First-principles data

## VMgO3 (No. 63)
r2SCAN+U results
thermal pressure coefficient along the a axis at 300 K: 0.96 MPa/K
b-axis thermal pressure coefficient at 300 K: 0.09 MPa/K
thermal pressure slope ∂Pth/∂T along c at 300 K: 0.73 MPa/K

## In2Ge2O7 (Fd-3m)
r2SCAN results
position of the strongest infrared absorption band: 421 cm^-1
absolute infrared intensity of the most intense band: 4577 km/mol
summed IR intensity ΣI_IR: 8416 km/mol
max. polar LO freq.: 743 cm^-1

## I-copper tungsten selenide, at 300 K
r2SCAN+rVV10 results
frequency below which phonons contribute 50% of κL in 100 nm grains: 46 cm^-1
frequency below which phonons contribute 90% of κL in 100 nm grains: 100 cm^-1

## Ga6Ba5O14 (No. 36)
r2SCAN results
high-frequency dielectric constant: 3.42
ionic dielectric constant ε_ion: 6.82
refractive index: 1.85
optical birefringence: 0.019
normal-incidence reflectance below the band gap: 0.089
electronic polarisability: 43.2 Å³ per formula unit

## Sn3SeS3 (No. 11)
r2SCAN+rVV10 results
centroid of the Sn-projected phonon DOS: 101 cm^-1
centroid of the Se-projected phonon DOS: 133 cm^-1
centroid of the S-projected phonon DOS: 210 cm^-1

## AuGeAs (No. 5)
r2SCAN results
phonon free energy Fph(50 K): 29 meV/atom
phonon free energy Fph(100 K): 25 meV/atom
phonon free energy Fph(200 K): 4 meV/atom
phonon free energy Fph(298 K): -28 meV/atom
phonon free energy Fph(600 K): -168 meV/atom
phonon free energy Fph(1000 K): -413 meV/atom

## PtNiCa2O6 (No. 14), at 600 K
r2SCAN+U results
force from third-order IFCs as % of that from second-order IFCs at classical thermal displacements: 27
percent 4-phonon contribution to τ⁻¹ of heat-carrying phonons: 15
percentage of lattice thermal conductivity from wave-like tunnelling: 27

## Sn2S3O12 (No. 2)
HSE06 results
high-frequency dielectric constant: 2.85
refractive index: 1.69
optical birefringence: 0.052
normal-incidence reflectance below the band gap: 0.066
electronic polarisability: 21.2 Å³ per formula unit

## Al4InCuSe8 (No. 5)
r2SCAN results
phonon free energy Fph(50 K): 35 meV/atom
phonon free energy Fph(100 K): 30 meV/atom
phonon free energy Fph(200 K): 11 meV/atom
phonon free energy Fph(298 K): -19 meV/atom
phonon free energy Fph(600 K): -153 meV/atom
phonon free energy Fph(1000 K): -388 meV/atom

## 6R-CaSi2 (R-3m)
HSE06 with spin–orbit coupling results
intrinsic electron or hole concentration at 300 K: 8.9e+20 per cm³
intrinsic electron or hole concentration at 600 K: 9e+20 per cm³
intrinsic electron or hole concentration at 900 K: 9.2e+20 per cm³

## ordered Cd0.25Zn0.75Te (No. 215)
r2SCAN with spin–orbit coupling results
undoped electrical conductivity over relaxation time at 900 K: 0.0011 ×10¹⁸ per Ω m s

## Mg2Bi3Sb3O14 (No. 166), electron transport
HSE06 with spin–orbit coupling results
Seebeck coefficient α for a doping density of 1e+18/cm³ at 600 K: -600 μV K⁻¹
Seebeck coefficient α for a doping density of 1e+19/cm³ at 600 K: -404 μV K⁻¹
Seebeck coefficient α for a doping density of 1e+20/cm³ at 600 K: -222 μV K⁻¹
Seebeck coefficient α for a doping density of 1e+21/cm³ at 600 K: -101 μV K⁻¹

## La3Si6N11 (P4bm), Si 2p3/2 core level
HSE06 results
binding energy below the valence band edge: 99.16 eV

## SnAuCu (No. 139)
r2SCAN results
phonon cut-off frequency ν_max: 191 cm^-1
average phonon frequency: 102 cm^-1
TD derived from the average phonon frequency: 196 K
maximum phonon gap: 0 cm^-1
zero-point energy: 19.0 meV/atom
specific heat cv at 298 K: 0.193 kJ/(kg K)

## ZrSc2Ag2S6 (No. 162), at 300 K
r2SCAN results
median mean free path of heat-carrying phonons: 2.1 nm
median group speed of heat-conducting phonon modes: 2.2 km s⁻¹
median phonon scattering time for heat-carrying modes: 0.89 ps

## Au2CsF7 (No. 15), holes in the valence band
r2SCAN with spin–orbit coupling results
remark: The holes are so heavy that they may hop rather than move in bands, which the calculation assumes
peak τ-scaled power factor σS²/τ at 300 K: 4.3 ×10¹⁰ W/(m K² s)
peak τ-scaled power factor σS²/τ at 600 K: 4.2 ×10¹⁰ W/(m K² s)
peak τ-scaled power factor σS²/τ at 900 K: 3.8 ×10¹⁰ W/(m K² s)